{"formula": "orthorhombic V2PuO7", "sg": "#36", "xc": "DFT (r2SCAN)", "E_f [eV per atom]": -2.74}
{"formula": "FeCr3S6", "sg": "R3", "xc": "DFT-PBEsol", "magnetic moment [μ_B/atom]": 0.41}
{"formula": "orthorhombic In5ZnCo2", "sg": "#58", "xc": "DFT (r2SCAN)", "mass density [g/cm³]": 8.00, "energy above the convex hull of competing phases [meV/atom]": 15, "cohesion energy [eV per atom]": 2.89, "DOS(EF) [per eV per atom]": 0.10}
{"formula": "tetragonal FeBiTlO3Cl", "sg": "#129", "case": "element: Fe", "xc": "PBEsol+U+V (U and V by linear response)", "largest magnetic moment on any atom calculated with PBEsol+U+V [Bohr magnetons]": 3.58}